DFT results

| formula | case | method | remark | molecular adsorption energy (negative if bound) [eV] |
|---|---|---|---|---|
| pristine Pt(111) | HfCl4 adsorbed on a full inhibitor layer of acetic acid (bound by AcOH → C2H3O2* + ½ H2; 7.2 per nm²), 1.67 nm² cell | optB88-vdW//r²SCAN+rVV10 | not checked against measurements | -0.43 |
| pristine Ru(0001) | HfCl4 adsorbed on a full inhibitor layer of methanesulfonic acid (bound by MeSO3H → CH3SO3* + ½ H2; 5.7 per nm²), 1.57 nm² cell | optB88-vdW//r²SCAN+rVV10 | not checked against measurements | -1.63 |
| pristine Mo(110) | MoOCl4 adsorbed on a full inhibitor layer of acetic acid (bound by AcOH → C2H3O* + O* + ½ H2; 3.9 per nm²), 1.54 nm² cell | r²SCAN+rVV10 | not checked against measurements | -2.14 |
| silicon (100) surface, 2×1 dimer reconstruction, with one hydrogen atom on each dimer atom | SiH2I2 adsorbed, 1.18 nm² cell | HSE06-D3(BJ)//r²SCAN+rVV10 | not checked against measurements | -0.62 |
| pristine W(110) | MoOCl4 adsorbed on a full inhibitor layer of (dimethylamino)trimethylsilane (bound by SiMe3(NMe2) → SiC5H14N* + ½ H2; 2.0 per nm²), less one molecule per cell,, 1.48 nm² cell | r²SCAN+rVV10 | not checked against measurements | -6.12 |
| amorphous SiO2 with 4.1 OH/nm² | RuO4 adsorbed on a full inhibitor layer of 2,2,6,6-tetramethyl-3,5-heptanedione (enol) (bound by Hthd + OH* → C11H19O2* + H2O; 1.4 per nm²), 1.45 nm² cell | optB88-vdW//r²SCAN+rVV10 | not checked against measurements; one patch of a glass that a learned potential made; the reference layer relaxed to a lower form; the slab has a lower form | -0.54 |
| amorphous Al2O3 with 7.2 OH per nm² | AsH3 adsorbed, 1.11 nm² cell | ωB97M-V//r²SCAN+rVV10 | not checked against measurements; one patch of a glass that a learned potential made; the slab has a lower form | -0.41 |
| amorphous HfO2 with 6.7 OH/nm² | (cyclopentadienyl)tris(dimethylamido)hafnium adsorbed on a full inhibitor layer of ethanethiol (bound by EtSH + OH* → C2H5S* + H2O; 3.3 per nm²), less one molecule per cell,, 1.19 nm² cell | optB88-vdW//r²SCAN+rVV10 | not checked against measurements; one patch of a glass that a learned potential made | -1.50 |
| amorphous MoO3 with 4.1 OH per nm² (a model of molybdenum's native oxide) | MoO2Cl2 adsorbed on a full inhibitor layer of aniline (bound by aniline + OH* → C6H6N* + H2O; 2.7 per nm²), less one molecule per cell,, 1.46 nm² cell | rev-vdW-DF2//r²SCAN+rVV10 | not checked against measurements; a structure isn't fully relaxed; one patch of a glass that a learned potential made | -0.87 |
| β-Si3N4(0001) with 6.0 OH and 6.0 NH per nm² | bis(ethylcyclopentadienyl)ruthenium adsorbed on a full inhibitor layer of (dimethylamino)trimethylsilane (bound by SiMe3(NMe2) + H* → SiC3H9* + C2H7N; 2.0 per nm²), less one molecule per cell,, 1.50 nm² cell | optB88-vdW//r²SCAN+rVV10 | not checked against measurements; the slab has a lower form | -1.39 |
| pristine Cu(111) | (cyclopentadienyl)tris(dimethylamido)hafnium adsorbed on a full inhibitor layer of methanesulfonic acid (bound by MeSO3H → CH3SO3* + ½ H2; 5.4 per nm²), 1.48 nm² cell | r²SCAN+rVV10 | not checked against measurements; the reference layer relaxed to a lower form | -0.74 |
| TiN(100) (clean surface) | SiH3(NSi2H6) adsorbed, 1.16 nm² cell | rev-vdW-DF2//r²SCAN+rVV10 | not checked against measurements | -1.55 |
| amorphous WO3 with 4.1 × 10¹⁴ OH/cm² (model of W native oxide) | H2O adsorbed on a full inhibitor layer of butanethiol (bound by BuSH + OH* → C4H9S* + H2O; 4.1 per nm²), 1.46 nm² cell | ωB97M-V//r²SCAN+rVV10 | r2SCAN+rVV10 missed its lab check on layers' densities and losses; one patch of a glass that a learned potential made | -0.46 |
| amorphous TiO2 with 4.1 OH/nm² | MoO2Cl2 adsorbed on a full inhibitor layer of butylphosphonic acid (bound by BuPO3H2 + OH* → PC4H10O3* + H2O; 3.4 per nm²), 1.46 nm² cell | r²SCAN+rVV10 | not checked against measurements; one patch of a glass that a learned potential made | -0.72 |
| disordered RuO2 layer on Ru(0001), with 3.8 OH per nm² (a model of ruthenium's native oxide) | MoCl5 adsorbed on a full inhibitor layer of acetic acid (bound by AcOH + OH* → C2H3O2* + H2O; 3.8 per nm²), less one molecule per cell,, 1.57 nm² cell | optB88-vdW//r²SCAN+rVV10 | not checked against measurements; its electronic state is in doubt; one patch of a glass that a learned potential made; the reference layer relaxed to a lower form | -1.84 |
| AlN(0001) surface (3/4 ML NH2 + 1/4 ML NH3 atop Al) bearing N-MoCl4* formed from N-H* and MoCl5 with release of HCl | H2 adsorbed, 1.00 nm² cell | rev-vdW-DF2//r²SCAN+rVV10 | not checked against measurements; the polar slab has an unscreened field; the precursor's own reaction is doubtful | 0.00 |